## CaY6TcSi8O28(110) surface (space group P1, triclinic)
r²SCAN results
surface energy per unit area: 1.20 J/m²

## BeGeN2(320) surface (space group Pna21, orthorhombic)
r²SCAN results
remark: may be polar
surface energy per unit area: 2.36 J/m²